First-principles data

Formula  Space group  Functional  Bulk modulus B_0 [GPa]
ZnCu₂Au  I4̄m2, #119  DFT (PBEsol)  156